Computed values

With r²SCAN+rVV10, we obtain for tungsten(IV) sulfide (WS2) (P6_3/mmc) (2H polytype, in tension along [2-1-10], other stresses relaxed) a distance between the W-S neighbours that the load stretches most (at 0% tensile strain) of 2.406 Å, a distance between the W-S neighbours that the load stretches most (at 1% tensile strain) of 2.412 Å, a distance between the W-S neighbours that the load stretches most (at 2.5% tensile strain) of 2.420 Å, a distance between the W-S neighbours that the load stretches most (at 5% tensile strain) of 2.434 Å, a distance between the W-S neighbours that the load stretches most (at 7.5% tensile strain) of 2.450 Å and a distance between the W-S neighbours that the load stretches most (at 10% tensile strain) of 2.465 Å.